Calculated properties

LaCuAu2 [#139] / r2SCAN+SOC / energy of formation: -0.45 eV per atom
TaNbNi [#129] / MACE-MPA-0 (machine-learned potential) / highest zone-centre vibration of the computed cell: 221.0 cm⁻¹
Y2GeBr2 [#166] / DFT-LDA / energy of formation: -1.74 eV per atom
WRuAg2 [#119] / PET-OMat-S (machine-learned potential) (remark: doubtful: the cell is unstable against strain in DFT) / elastic constant C11: 88.22 GPa / elastic constant C12: 302.3 GPa / elastic constant C13: 142.5 GPa / elastic constant C33: 271.5 GPa / elastic constant C44: 63.48 GPa
LiO2Cl [#63] / r2SCAN meta-GGA (remark: without LO-TO splitting) / top optical phonon: 849 cm⁻¹
ZrSc2Pt3Pd3In3 [#44], (100) in-plane biaxial strain of -2% / PET-MAD-S 1.6 (machine-learned potential) / volume: 17.2 Å³ per atom
CaWSe2O2 [I41] / optB88-vdW (remark: doubtful: the cell and its end members may not have kept one structure) / energy of mixing from CaWO4 and CaWSe4 in the I41/a structure: 208.6 meV/atom
Cs3KAu2AsP [Pm], +2% biaxial strain in the (001) plane, other dimensions held / HSE06 hybrid DFT / theoretical smallest direct gap: 1.476 eV
Heusler TiRu2Sn / DFT (PBEsol) / volume: 15.1 Å³ per atom
MgCd4Te5 [#82] / r2SCAN meta-GGA / volume: 34.9 Å³ per atom
K2MgTiTe4 [#121] / HSE06 hybrid DFT / density: 4.003 g/cm³ / mean distance to the nearest neighbour: 2.887 Å / lattice constant a: 8.760 Å / lattice constant c: 7.144 Å / mean distance from the Ti site to its 4 nearest neighbours: 2.624 Å
Ga2AlIn2N5 [R3m] / TM / theoretical band gap: 0.31 eV
TiNbMo6 [P4/mmm] / r2SCAN meta-GGA / resistivity at 300 K: 6.3 μΩ cm
Ti4O2PSe [P-6m2] / DFT (PBEsol) / bulk modulus: 176 GPa
TaHf2MoCo2 [#42] / r2SCAN meta-GGA / density of states within about 0.2 eV of the Fermi level: 0.853 states/eV per atom / Drude plasma energy (mean over directions): 2.632 eV / resistivity times mean free path, ρλ (mean over directions): 17.66 10⁻¹⁶ Ω m²
Cu2HfSe3 [#11], keeping the Cu2HfS3 lattice / optB88-vdW / theoretical band gap: 0.00 eV